DFT results

## triclinic Pd₈Ni₃Pt [P1, no. 1]
HSE06 results
density of states within about 0.4 eV of the Fermi level: 0.393 states/eV per atom
spin polarisation near the Fermi level: -36.30 %
largest spin moment on one atom: 1.468 μB

## tetragonal MgLaSn₂ [I4̄2m, no. 121], substitutional Sr impurity at the La site (12-fold site), sublattice concentration 1/8
r2SCAN results
density of states within about 0.4 eV of the Fermi level: 0.318 states/eV per atom

## tetragonal ZrMn₂Pd₉ [P4/mmm, no. 123]
PBEsol results
density of states within about 0.4 eV of the Fermi level: 0.741 states/eV per atom
spin polarisation near the Fermi level: 12.16 %
largest spin moment on one atom: 3.873 μB

## tetragonal Au₇AgIn₂Sb₂ [I4/mmm, no. 139], substitutional Bi impurity at the Sb site, sublattice concentration 1/4
r2SCAN results
density of states within about 0.4 eV of the Fermi level: 0.396 states/eV per atom

## rhombohedral La₂Rh₃Ge [R3̄m, no. 166], substitutional In impurity at the Ge site, sublattice concentration 1/4
r2SCAN results
density of states within about 0.4 eV of the Fermi level: 0.490 states/eV per atom

## tetragonal VMo₅Ge₂ [P4̄m2, no. 115], neutral vanadium vacancy, 32-atom simulation cell
LDA results
density of states within about 0.4 eV of the Fermi level: 0.551 states/eV per atom

## tetragonal Y₈InSn₅ [I4̄, no. 82], neutral Sn vacancy (site 2 of 2), 28-atom simulation cell
r2SCAN results
remark: doubtful: the average over energy may be far from the value at the Fermi level itself, and can even change the other way
density of states within about 0.4 eV of the Fermi level: 0.591 states/eV per atom

## rhombohedral Pt₅Pd₃ [R3̄m, no. 166], substitutional Ni impurity at the Pd site, sublattice concentration 1/12
HSE06 results
density of states within about 0.4 eV of the Fermi level: 0.635 states/eV per atom
spin polarisation near the Fermi level: -53.07 %
largest spin moment on one atom: 1.488 μB

## trigonal La₃Rh₉B₂Ge [P3̄m1, no. 164]
optB88-vdW results
density of states within about 0.4 eV of the Fermi level: 0.579 states/eV per atom

## orthorhombic Au₃Ag₂In [Pmmn, no. 59], neutral Au antisite on the Ag site, 24-atom simulation cell
r2SCAN+D3(BJ) results
density of states within about 0.4 eV of the Fermi level: 0.258 states/eV per atom

## BaPdGa6 [P4/mmm]
r2SCAN+SOC results
density of states within about 0.4 eV of the Fermi level: 0.295 states/eV per atom

## monoclinic TlTe (thallium monotelluride) [C2/c, no. 15]
rev-vdW-DF2 results
remark: doubtful
density of states within about 0.4 eV of the Fermi level: 0.286 states/eV per atom

## tetragonal Sc₂Pt₃CuSi₄ [P4̄m2, no. 115]
HISS results
density of states within about 0.4 eV of the Fermi level: 0.344 states/eV per atom

## hexagonal Nb₄AlSnC₂ [P6̄m2, no. 187], substitutional Si impurity at the C site, sublattice concentration 1/8
r2SCAN results
density of states within about 0.4 eV of the Fermi level: 0.465 states/eV per atom

## cubic WNiAl₂ [Fm3̄m, no. 225], substitutional Mn impurity at the Ni site, dopant: Mn, 25%
r2SCAN results
density of states within about 0.4 eV of the Fermi level: 0.597 states/eV per atom
spin polarisation near the Fermi level: -22.67 %
largest spin moment on one atom: 3.031 μB

## trigonal Ga₃AlN₃P [P3m1, no. 156]
mBEEF results
density of states within about 0.4 eV of the Fermi level: 0.040 states/eV per atom

## tetragonal HfZrInAl [P4mm, no. 99], neutral Zr antisite on the Hf site, 32-atom simulation cell
r2SCAN results
density of states within about 0.4 eV of the Fermi level: 0.621 states/eV per atom

## hexagonal TaNbV₂N₄ [P6̄m2, no. 187], substitutional Hf impurity at the Ta site, sublattice concentration 1/4
PBEsol results
density of states within about 0.4 eV of the Fermi level: 0.357 states/eV per atom

## monoclinic InGa₃AsSb₃ [Cm, no. 8]
r2SCAN results
density of states within about 0.4 eV of the Fermi level: 0.380 states/eV per atom

## orthorhombic AuAg₁₄Zn [Amm2, no. 38], neutral Zn antisite on the Ag site (site 1 of 7), 32-atom simulation cell
PBEsol results
density of states within about 0.4 eV of the Fermi level: 0.260 states/eV per atom

## tetragonal Sr₂CoPtN [P4/mmm, no. 123]
MGGAC results
density of states within about 0.4 eV of the Fermi level: 0.403 states/eV per atom

## orthorhombic CaAuIn [Pnma, no. 62]
LDA results
density of states within about 0.4 eV of the Fermi level: 0.473 states/eV per atom

## hexagonal HfZr₆In [P6̄m2, no. 187]
PBEsol results
density of states within about 0.4 eV of the Fermi level: 0.999 states/eV per atom

## cubic Laves phase TaCo₂, substitutional Cr impurity at the Ta site, sublattice concentration 1/8
r2SCAN results
density of states within about 0.4 eV of the Fermi level: 1.010 states/eV per atom
spin polarisation near the Fermi level: -2.28 %
net spin moment of the cell: 26.48 μB
largest spin moment on one atom: 3.077 μB

## Rh2PdPtO4 [P2/m]
HSE06 results
density of states within about 0.4 eV of the Fermi level: 0.085 states/eV per atom

## D019 WIr₃, substitutional Ru impurity at the Ir site, sublattice concentration 1/18
PBEsol results
density of states within about 0.4 eV of the Fermi level: 0.519 states/eV per atom

## Mg4Au3Bi [R-3m], neutral C interstitial, 32-atom cell
HSE06 results
density of states within about 0.4 eV of the Fermi level: 0.223 states/eV per atom

## rutile vanadium dioxide
optB86b-vdW results
density of states within about 0.4 eV of the Fermi level: 0.565 states/eV per atom
spin polarisation near the Fermi level: 75.84 %
largest spin moment on one atom: 1.023 μB

## monoclinic La₂ScPdO₆ [C2/m, no. 12]
r2SCAN+rVV10 results
remark: doubtful: the average over energy may be far from the value at the Fermi level itself, and can even change the other way
density of states within about 0.4 eV of the Fermi level: 0.248 states/eV per atom

## orthorhombic Hf₂NbAl [Cmcm, no. 63], neutral Hf self-interstitial, 32-atom simulation cell
PBEsol results
density of states within about 0.4 eV of the Fermi level: 0.894 states/eV per atom

## orthorhombic Sc₂ZrNiCu₂Al₃ [Amm2, no. 38], neutral Zr antisite on the Cu site, 36-atom simulation cell
LDA results
density of states within about 0.4 eV of the Fermi level: 0.717 states/eV per atom

## Sr2AgCu3Sb4 [P-4m2], neutral Cu-on-Sb antisite (site 3 of 3), 40-atom cell
HSE03 results
density of states within about 0.4 eV of the Fermi level: 0.246 states/eV per atom